First-principles data

* Pd3Zn3SnGe (space group Pm, #6): GGA-PBEsol calculated band-gap energy 0.00 eV
* AlB3N4 (space group Pmm2, #25), pressure: 0.5 GPa: rev-vdW-DF2 a-axis length 2.645 Å, b 6.297 Å, c 4.716 Å, crystallographic density Dx 2.441 g/cm3, average nearest-neighbor distance ⟨dNN⟩ 1.502 Å, smallest first-neighbour distance of nitrogen 1.368 Å
* Pb2Sn2S3Se (space group Pm), +1.5% shear strain between [010] and [100]: HSE06 (remark: doubtful: the step to a band edge, which was taken from another method's bands, may not hold here) calculated band-gap energy 0.00 eV
* Si7C (space group C2/m, #12), biaxially strained by +1.5% in the (001) plane: WC electronic DOS in a window of about ±0.4 eV centered on the Fermi energy 0.088 states/eV per atom
* WCu (space group Pm-3m, #221): LAK mean atomic volume 14.0 Å³ per atom
* LiFeGaF6 (space group P321, #150): PBE+U E_form -2.90 eV atom⁻¹
* TaW3Si3Ge (space group Pmm2, #25): PET-MAD-S 1.6 (machine-learned potential) (remark: without LO-TO splitting) ω_max(Γ) 394 cm^-1
* In3P2As (space group P3m1, #156): GFN1-xTB (tight binding) elastic tensor component C44 17.97 GPa, Poisson's ratio (Hill) 0.349, Vickers hardness HV from an empirical formula 3.167 GPa, polycrystalline longitudinal sound velocity 4.280 km/s, shear sound speed (polycrystalline) 2.063 km/s, Debye temperature (elastic) 230.1 K
* cubic perovskite NaTaO3, biaxially strained by +1% in the (001) plane: LDA strain energy per atom 3.808 meV atom⁻¹, ⟨σ∥⟩ (tension positive) 5.263 GPa
* Nb4TiN5 (space group I4/mmm): r²SCAN (remark: doubtful) electronic DOS in a window of about ±0.2 eV centered on the Fermi energy 0.420 states/eV per atom
* ordered Ba0.5Ca0.5Hf0.5Zr0.5O3 (space group I-4, #82), biaxially strained by +1% in the (100) plane: GGA-PBEsol mean atomic volume 13.8 Å³ per atom
* Cd6SeSTe4 (space group P3, #143), +1.2% [1-100] uniaxial strain: r²SCAN calculated smallest valence-to-conduction band gap at the same k-point 0.825 eV